DFT results

## rutile GeO2, (001) in-plane biaxial strain of +0.75%
PBE results
lowest ω_opt(Γ) (< 0 if imaginary): 153.6 cm⁻¹

## monoclinic AgAlTe2O8 [P2/c]
PET-MAD-S 1.6 (machine-learned potential) results
lowest ω_opt(Γ) (< 0 if imaginary): 74.07 cm⁻¹

## tetragonal GaAlP2 [P-4m2], (001) in-plane biaxial strain of +0.5%
MACE-MPA-0 (machine-learned potential) results
lowest ω_opt(Γ) (< 0 if imaginary): 87.58 cm⁻¹

## trigonal YScAlN3 [P3m1], cell parameters taken from YScGaN3
PBE results
lowest ω_opt(Γ) (< 0 if imaginary): 129.8 cm⁻¹
relative permittivity εr (electronic contribution, averaged over directions): 9.281

## monoclinic Na2ZnTe2 [P21/c]
SevenNet-l3i5 (machine-learned potential) results
lowest ω_opt(Γ) (< 0 if imaginary): 28.07 cm⁻¹

## tetragonal SnSi4C5 [I-4m2]
MACE-MPA-0 (machine-learned potential) results
lowest ω_opt(Γ) (< 0 if imaginary): 124.9 cm⁻¹

## α-GeTe [R3m], +1.5% uniaxial strain along [11-20], other dimensions held
PET-MAD-S 1.6 (machine-learned potential) results
lowest ω_opt(Γ) (< 0 if imaginary): 105.8 cm⁻¹

## cubic Ag2O [Pn-3m], +1.6% [110] uniaxial strain, lateral dimensions fixed
PET-OMat-S (machine-learned potential) results
lowest ω_opt(Γ) (< 0 if imaginary): 26.55 cm⁻¹

## TiWO4 [Cmmm]
PET-MAD-S 1.6 (machine-learned potential) results
lowest ω_opt(Γ) (< 0 if imaginary): 106.7 cm⁻¹

## SrTiO3 [P4mm], +1.6% biaxial strain in the (001) plane
MACE-MPA-0 (machine-learned potential) results
remark: doubtful: the cell's symmetry or starting geometry may have kept it from a lower structure
lowest ω_opt(Γ) (< 0 if imaginary): -188.5 cm⁻¹

## AuAg2Pd2 [Aea2]
PET-OMAD-S (machine-learned potential) results
lowest ω_opt(Γ) (< 0 if imaginary): -45.41 cm⁻¹

## monoclinic Na3LiAl4O8 [C2]
MACE-MPA-0 (machine-learned potential) results
lowest ω_opt(Γ) (< 0 if imaginary): 72.30 cm⁻¹

## quartz (SiO2) [P3121], (0001) in-plane biaxial strain of -1.2%
PBEsol results
lowest ω_opt(Γ) (< 0 if imaginary): 124.8 cm⁻¹
relative permittivity εr (electronic contribution, averaged over directions): 2.513
n∞ (orientational average): 1.585
linear birefringence (e-ray index minus o-ray index): 0.015
measured: unstrained SiO2 (quartz, P3121): refractive index = 1.544 (optical frequencies), size of the birefringence = 0.009 (approximate value); unstrained SiO2 (α-quartz, P3121): electronic permittivity = 2.4

## orthorhombic La2LuTaO7 [Cmmm]
MACE-MPA-0 (machine-learned potential) results
lowest ω_opt(Γ) (< 0 if imaginary): -122.4 cm⁻¹

## orthorhombic Al3As2Sb [Imm2]
PET-MAD-S 1.6 (machine-learned potential) results
lowest ω_opt(Γ) (< 0 if imaginary): 78.21 cm⁻¹

## orthorhombic Ba2Si3 [Imm2]
MACE-MPA-0 (machine-learned potential) results
lowest ω_opt(Γ) (< 0 if imaginary): 59.06 cm⁻¹

## trigonal VSe2 [P-3m1]
PBE+D3(BJ) results
remark: not the ground state
lowest ω_opt(Γ) (< 0 if imaginary): 147.9 cm⁻¹

## In2BP2As [Imm2]
MACE-MPA-0 (machine-learned potential) results
lowest ω_opt(Γ) (< 0 if imaginary): 69.21 cm⁻¹

## cubic ZnSc2O4 [Fd-3m]
PBEsol results
lowest ω_opt(Γ) (< 0 if imaginary): 109.0 cm⁻¹
relative permittivity εr (electronic contribution, averaged over directions): 4.553
n∞ (orientational average): 2.134
linear birefringence (e-ray index minus o-ray index): 0.000

## cubic SbF3 [Pm-3m]
PET-MAD-S 1.6 (machine-learned potential) results
lowest ω_opt(Γ) (< 0 if imaginary): -277.5 cm⁻¹

## Ta4GeC3 [P-43m], +0.5% uniaxial strain along [001]
LDA results
lowest ω_opt(Γ) (< 0 if imaginary): 96.45 cm⁻¹

## TiCoPtCu [Pmmm]
MACE-MPA-0 (machine-learned potential) results
lowest ω_opt(Γ) (< 0 if imaginary): 138.1 cm⁻¹

## orthorhombic Hf3ZrCP3 [Amm2]
PET-OMAD-S (machine-learned potential) results
lowest ω_opt(Γ) (< 0 if imaginary): 82.04 cm⁻¹

## Au [R-3m]
r2SCAN results
lowest ω_opt(Γ) (< 0 if imaginary): 30.04 cm⁻¹

## tetragonal NaCdSb [P4/nmm]
PET-OMAD-S (machine-learned potential) results
lowest ω_opt(Γ) (< 0 if imaginary): 46.64 cm⁻¹

## cubic K2AgSbCl6, P = 4 GPa
PBEsol results
lowest ω_opt(Γ) (< 0 if imaginary): -80.30 cm⁻¹

## FeIrNi [Imm2]
MACE-MPA-0 (machine-learned potential) results
remark: not the ground state
lowest ω_opt(Γ) (< 0 if imaginary): 117.2 cm⁻¹

## rhombohedral SnZnSSe [R3m]
MACE-MPA-0 (machine-learned potential) results
lowest ω_opt(Γ) (< 0 if imaginary): 27.82 cm⁻¹

## B2 RuAl [Pm-3m], +2.4% [001] uniaxial strain, lateral dimensions fixed
SevenNet-l3i5 (machine-learned potential) results
lowest ω_opt(Γ) (< 0 if imaginary): 216.4 cm⁻¹

## tetragonal SnSi5 [I-4m2]
PBE results
lowest ω_opt(Γ) (< 0 if imaginary): 84.67 cm⁻¹

## orthorhombic GaYN2 [Pmc21]
PBE results
lowest ω_opt(Γ) (< 0 if imaginary): 87.07 cm⁻¹

## tetragonal SnSi3 [P-4m2]
PBEsol results
lowest ω_opt(Γ) (< 0 if imaginary): 91.78 cm⁻¹